Computed values

- hydroxylated monoclinic HfO2(-111) with 2.3 singly coordinated (terminal) OH, 2.3 bridging OH and 2.3 H2O per nm², reaction O-H* + Ta(NMe2)5 → O-Ta(NMe2)4* + HNMe2 (first ligand exchange), periodic surface cell, 1.31 nm²: r²SCAN+rVV10 ZPE correction to the activation barrier, relative to the adsorbed state -0.07 eV, zero-point vibrational contribution to the energy of the activated complex, relative to the separated reactants -0.07 eV, ΔE_ZPE of adsorption, prior to reaction 0.00 eV, ZPE(separated products) − ZPE(separated reactants) 0.01 eV
- α-cristobalite SiO2(101) with 4.9 single silanols per nm², reaction O-GeCl3* + H2O → O-GeCl2(OH)* + HCl (co-reactant's ligand exchange; following O-H* + GeCl4 → O-GeCl3* + HCl; the grafted Ge is bonded to one O of the surface), 1.63 nm² cell: r²SCAN+rVV10 ZPE correction to the activation energy relative to the adsorbed state -0.09 eV, zero-point correction to E_TS − E(separated reactants) 0.01 eV, ΔE_ZPE for reactant adsorption before reaction 0.11 eV, ZPE contribution to ΔE_rxn (separated products relative to separated reactants) -0.03 eV
- hydrogen-passivated Si(100)-2×1 surface with one hydrogen atom on each dimer atom, etch step (*Si)2(*SiH)SiH → the surface without it + SiH2(g) (SiH2 leaving, with its neighbour's H), supercell cross-section 1.18 nm²: r²SCAN+rVV10 (remark: the saddle covers only part of the step) ΔZPE for the barrier (transition state minus initial state) -0.10 eV
- H-covered Ge(001)-2×1, reaction SnCl2(g) + H* → SnHCl2* (insertion in a surface bond) at a surface Ge atom, 2.56 nm² cell: r²SCAN+rVV10 ZPE correction to the activation barrier, relative to the adsorbed state -0.04 eV, zero-point vibrational contribution to the energy of the activated complex, relative to the separated reactants -0.04 eV, ΔE_ZPE of adsorption, prior to reaction 0.01 eV, change in zero-point energy from the separated reactants to the product 0.01 eV